Computed values

r²SCAN+rVV10 gives an O atom (bonded to C, and to Rh of the surface) of intact adsorbed acetic acid on clean Rh(111) surface (surface coverage 1.01 nm⁻²) a bond length O-C of 1.24 Å, a bond length O-Rh (to the surface) of 2.12 Å and a height above the adsorbate-free surface's top heavy atom of 2.2 Å.
r²SCAN+rVV10 gives an O atom (in C8H21HfO4; bonded to C and Hf; one of 3 alike) of reacted Hf(OEt)4 (turned into C8H21HfO4 (with H from the slab, on O)) on (101) surface of α-cristobalite SiO2 with a single-silanol density of 4.9 nm⁻² (surface coverage 0.61 nm⁻²) (remark: other products may be lower) a bond length O-C of 1.40 Å, a bond length O-Hf of 1.92 Å and a height above the adsorbate-free surface's top heavy atom of 2.5 Å.